DFT results

Crystal  Symmetry  System  Theory  Remark  Result
Hf3CSb(100) surface  Cmcm  3.5 Å slab  HSE06  -  calculated band gap 0.00 eV
Nb5WCN5  Cm  neutral nitrogen vacancy (V(N)) (site 3 of 5), 36-atom supercell, referenced to the pure elements  HSE06  doubtful: it includes the strain energy of another functional's geometry  formation energy 2.96 eV
SnGe2(001) surface  I4_1/amd  13.5 Å thick hydrogen-passivated film  r2SCAN+D3(BJ)+SOC  -  ionization potential 4.48 eV
CdHg2Zn2Se5(100) surface  Imm2  8.3 Å slab  r²SCAN  -  surface energy 0.28 J/m²